First-principles data

Calculations on a (110)-oriented Au$_{2}$Al surface in Fm-3m (4.2 Å thick film) with HSE03 yield a vacuum work function of 4.70 eV.

With DFT-HSE06, we obtain for tantalum substituting for titanium (site 3 of 3) in HfNbTi$_{3}$C$_{5}$ in R3m (1 in every 12 substituted) a substitution energy E$_{sub}$ of 0.26 eV.

Calculations on ordered In$_{0.5}$Ga$_{0.5}$Se in Pmma with HSE12s yield a CBM effective mass of 0.15 m_e.

With DFT-PBEsol, we obtain for ruthenium monoboride in I4$_{1}$md a formation energy from the elements of -0.26 eV/atom.

With DFT-PBEsol, we obtain for ordered Ba$_{0.5}$Sr$_{0.5}$PtTe in Imm2 a v$_{t}$ (polycrystal) of 1.741 km/s and a θ$_{D}$ from the mean sound velocity of 193.5 K.

With optB88-vdW, we obtain for Rh$_{2}$PdSb in I4/mmm a DOS within ~0.4 eV of E$_{F}$ of 0.958 states/eV per atom.

Calculations on a neutral Se vacancy (site 1 of 3) in NaPSe3 in P-1 (30-atom cell) with DFT-HSE06 yield a computed largest eigenvalue gap in the neighborhood of the Fermi level of 1.926 eV and a computed E$_{LUMO}$ − E$_{HOMO}$ of 1.926 eV.

Calculations on a (100)-oriented PdTl$_{2}$Br$_{2}$Cl$_{4}$ surface in I4/mmm (6.9 Å thick film) with DFT-HSE06 yield a computed smallest direct gap of 2.018 eV.

Calculations on CoTeI in C2/m with TM yield a computed band gap of 0.35 eV.

Calculations on a neutral Ca vacancy in CaPb3 in Pm-3m (32-atom cell, Ca-rich) with LAK yield an E$_{form}$ of 1.35 eV.

With DFT-r2SCAN, we obtain for Ti$_{4}$NbGe$_{3}$ in I4/mcm a DOS within ~0.4 eV of E$_{F}$ of 0.777 states/eV per atom.

With DFT-HSE06, we obtain for calcium substituting for lanthanum (7-fold site) in La$_{3}$BiO$_{7}$ in Cmcm (1 in every 12 substituted) a computed largest eigenvalue gap in the neighborhood of the Fermi level of 1.651 eV, a computed E$_{LUMO}$ − E$_{HOMO}$ of 1.651 eV, a M$_{tot}$ per cell of 1 μ_B and a highest spin magnetic moment among all atomic sites of 0.817 μ_B.

With DFT-r2SCAN, we obtain for the (101) surface of Ti5Fe4Ga in P4/mmm (5.7 Å film) a vacuum work function of 3.86 eV.

Calculations on the neutral silver vacancy in Pd$_{2}$AgZn in P4/mmm (32-atom supercell) with AM05 yield a DOS within ~0.4 eV of E$_{F}$ of 0.258 states/eV per atom.

Calculations on Ba$_{2}$Au$_{6}$AgZn in C2/m with DFT-HSE06 yield a computed band gap of 0.00 eV.

Calculations on tungsten substituting for tin in RuSn$_{2}$ in I4/mcm (1 in every 16 substituted) with DFT-r2SCAN yield a DOS within ~0.4 eV of E$_{F}$ of 0.548 states/eV per atom.

Calculations on Se substituting for P (site 1 of 6) in Ga7P6As in Cm (1 in 12) with DFT-r2SCAN yield a unit cell dimension a of 12.88 angstrom, a b-axis length of 3.913 angstrom, a length of lattice vector c of 11.67 angstrom, a ⟨d$_{NN}$⟩ (dopant site, 4-fold coordination) of 2.544 angstrom and a ΔV/V (per-atom volumes) of 1.601 %.

Calculations on aluminum substituting for nickel in PtPdNi$_{2}$Si$_{2}$ in P4mm (1 in every 8 substituted) with MGGAC yield a DOS within ~0.4 eV of E$_{F}$ of 0.346 states/eV per atom.

With DFT-HSE06, we obtain for arsenic substituting for iron in Co$_{2}$FeSi in Fm-3m (1 in every 8 substituted) a DOS within ~0.4 eV of E$_{F}$ of 0.114 states/eV per atom, an electron spin polarization in an energy window around E$_{F}$ of 99.77 %, a M$_{tot}$ per cell of 45 μ_B and a highest spin magnetic moment among all atomic sites of 3.333 μ_B.

Calculations on a (11-20)-oriented Au$_{2}$Sb surface in P6$_{3}$/mmc (4.2 Å thick film) with r2SCAN+SOC (remark: doubtful) yield a DOS within ~0.2 eV of E$_{F}$ of 0.540 states/eV per atom.

With DFT-r2SCAN, we obtain for a (100)-oriented BaAl$_{2}$Ge$_{2}$ surface in I4/mmm (6.4 Å thick film) an E$_{surf}$ of 0.92 J m-2.

With r2SCAN+D3(BJ)-ATM, we obtain for Ba$_{2}$Ga$_{4}$PSe$_{7}$ in P2 (dopants on mutually distant sites) (remark: doubtful: it includes the strain energy of another functional's geometry) an E$_{int}$ of the pair (< 0 for attraction) of -0.003 eV.

With DFT-HSE06, we obtain for a (110)-oriented CsTiSeS$_{2}$ surface in P-1 (10.3 Å thick film) an electron affinity of 3.36 eV.

With HSE06+D3, we obtain for Sb$_{2}$SnTe$_{4}$Se in P1 a computed band gap of 1.21 eV.

With DFT-r2SCAN, we obtain for tin substituting for indium (next to 4 As) in In$_{5}$As$_{3}$S$_{3}$ in Pm (1 in every 15 substituted) (remark: doubtful) a substitution energy E$_{sub}$ of 1.28 eV.

With vdW-DF3-opt2, we obtain for a (110)-oriented HfIr$_{2}$Zn surface in Fm-3m (6.6 Å thick film) a computed band gap of 0.00 eV.

With DFT-PBEsol, we obtain for TiNbMo$_{5}$ in Fmm2 a lowest optical phonon frequency at Γ (imaginary shown as negative) of 62.89 1/cm.

With OFR2, we obtain for the neutral phosphorus vacancy (site 1 of 7) in ordered Ta$_{0.25}$Nb$_{0.75}$As$_{0.125}$P$_{0.875}$ in Pm (relative to the pure elements, supercell of 32 atoms) (remark: doubtful: it includes the strain energy of another functional's geometry) an E$_{form}$ of 4.35 eV.

With DFT-HSE06, we obtain for a 2D sheet of ordered HfS$_{1.4}$Se$_{0.6}$ an electron affinity of 4.82 eV.

Calculations on a (100)-oriented Cs$_{2}$MoOBr$_{5}$ surface in I4mm (11.2 Å thick film) with DFT-r2SCAN yield a computed band gap of 1.23 eV.

Calculations on sulfur substituting for selenium (next to 2 Sn and 1 V) in a sheet of VSnSe$_{4}$ (4.17% S doping) with DFT-HSE06 yield a M$_{tot}$ per cell of 6.044 μ_B.

Calculations on Co$_{4}$Ni$_{3}$Pt$_{2}$Cu in Cm with EAM (force field) yield a bulk modulus B of 195 GPa.